Calculated properties

monoclinic Ag₂CuPd₃O₆ (P2/m, #10), on the lattice of Pd3Ag2AuO6 by DFT-r2SCAN (remark: without LO-TO splitting) → highest phonon wavenumber at q = 0 (without LO–TO splitting) 560 1/cm
monoclinic AgBaAsSe₃ (P2₁/m, #11) by SevenNet-l3i5 (machine-learned potential) (remark: without LO-TO splitting) → highest phonon wavenumber at q = 0 (without LO–TO splitting) 239 1/cm